Formula  Space group  System  Method  Volume [Å³/atom]
PtRbCsC$_2$  P3m1  -  HSE06 hybrid DFT  28.2
ordered Si$_{0.5}$Ge$_{0.125}$Sn$_{0.375}$  P2  +1.2% uniaxial strain along [001]  r²SCAN+SOC  25.6
ordered Hf$_{0.5}$Zr$_{0.5}$Ag$_5$  I4/mmm  -  SCAN+rVV10  17.6
CoCu$_3$  Pmmm  -  rVV10  11.9